Compound  Space group  Theory  Remark  Excess enthalpy over a mechanical mixture of Cmcm Si2Se and Cmcm Si2S [meV per atom]
Si8Se3S  Cm  hybrid DFT (HSE06)  doubtful: it includes the strain energy of another functional's geometry  -0.058